Calculated properties

rev-vdW-DF2 predicts that the reaction cyclo[C(O)CCH2CHCHCCHCH]* → cyclo[C(O)CCHCHCHCCHCH]* + H* on Rh(100) has a C-H separation at the saddle point for the dissociating bond of 1.59 Å, an imaginary frequency of the transition state (magnitude, rigid slab) of 747 cm-1, a net adsorbate charge at the transition state from Bader analysis of -0.78 e and a ZPE correction to the forward barrier of -0.19 eV.